DFT results

When the gas-phase reaction Si(NHtBu)4 → Si(NHtBu)3 + NHtBu is calculated with r²SCAN-D4//PBE0-D3(BJ) (remark: not checked against measurements), the bond dissociation enthalpy at 298 K is 391.1 kJ/mol.